First-principles data

gaseous TePh2, name: diphenyltellurium; ωB97M-V//ωB97X-D3(BJ); positive-ion energy change on relaxing from the neutral's geometry -0.12 eV
gaseous Se(NEtMe)2, name: bis(ethylmethylamido)selenium; ωB97M-V//ωB97X-D3(BJ) (remark: the ion is at best metastable); positive-ion energy change on relaxing from the neutral's geometry -0.85 eV